Within vdW-DF2, CdCuLaAs2 in P3m1, trigonal (remark: doubtful: the gap is so narrow that the bands may be inverted) is found to have a mean electron effective mass of 0.07 electron masses. Within DFT-PBEsol, Zn2Cd4Se3Te3 in Cm is found to have a mean electron effective mass of 0.06 electron masses. Within DFT-PBEsol, PbGeIn2F10 in C2, monoclinic is found to have a mean electron effective mass of 0.61 electron masses. Within r2SCAN+rVV10, IrSi4O10 in P4/ncc, tetragonal (remark: doubtful) is found to have a mean electron effective mass of 5.27 electron masses. CH3N3O2Se in P-1, triclinic was studied in DFT (LDA) (remark: doubtful), where its mean electron effective mass equals 3.42 electron masses. C7H7NO2S4 in P21/c, monoclinic (at 1 gigapascals) was studied in r2SCAN+D3(BJ) (remark: doubtful), where its mean electron effective mass equals 3.23 electron masses. Within HSE06+D3(BJ), C2H6Br5SeTa in Cmc21 (+1.6% biaxial strain in the (100) plane) (remark: doubtful) is found to have a mean electron effective mass of 3.44 electron masses. double perovskite tricalcium tungstate (+2.4% strain along the [100] axis, no transverse cell relaxation) was studied in MS2, where its mean electron effective mass equals 1.13 electron masses. wolframite-type gallium orthoniobate was studied in DFT-PBEsol, where its mean electron effective mass equals 1.05 electron masses. Within DFT-PBEsol, Pt2SnTiS8 in C2/m, monoclinic (+1.6% uniaxial strain parallel to [001]) is found to have a mean electron effective mass of 0.36 electron masses. Sr2CN2F2 in P-3m1, trigonal was studied in DFT-HSE06, where its mean electron effective mass equals 0.61 electron masses. POBr3 (phosphoryl bromide) in Pmn21, orthorhombic was studied in MVS (remark: doubtful), where its mean electron effective mass equals 2.03 electron masses. Cd3Mg2Te5 in R3m was studied in DFT-r2SCAN, where its mean electron effective mass equals 0.13 electron masses. InSbSSe2 in P3m1, trigonal (+0.5% uniaxial strain parallel to [11-20]) was studied in rev-vdW-DF2, where its mean electron effective mass equals 0.15 electron masses. CuC2N3 in Pnma (+1% biaxial strain in the (001) plane) was studied in DFT-PBEsol (remark: doubtful), where its mean electron effective mass equals 0.65 electron masses. Within LAK, NbCs2O3F in I4mm, tetragonal (fixed Rb2NbO3F cell) (remark: doubtful) is found to have a mean electron effective mass of 0.49 electron masses. Na2SeCl2Br4 in I4/m, tetragonal was studied in DFT-HSE06, where its mean electron effective mass equals 0.97 electron masses. ZnAl2Se4 (zinc aluminum selenide) in R-3m, rhombohedral (+3% (0001) biaxial strain) was studied in HSE06+D3, where its mean electron effective mass equals 0.18 electron masses. Na2TeF6 in P-31c, trigonal was studied in DFT (LDA), where its mean electron effective mass equals 1.72 electron masses. Within DFT-HSE06, PtNa2S2 in Immm, orthorhombic (remark: doubtful) is found to have a mean electron effective mass of 0.41 electron masses. Within DFT-PBEsol, Al3InBN5 in Cm, monoclinic is found to have a mean electron effective mass of 0.32 electron masses. Within DFT-r2SCAN, Cd6TiO8 in Fm-3m (at 2 GPa) is found to have a mean electron effective mass of 0.23 electron masses. TeAsI in P21/m (+2.4% biaxial strain in the (100) plane, other dimensions held) was studied in PBEsol+D3(BJ) (remark: doubtful), where its mean electron effective mass equals 0.25 electron masses. Within HSE06+D3(BJ), C9H5N in P-1, triclinic (remark: doubtful) is found to have a mean electron effective mass of 1.95 electron masses.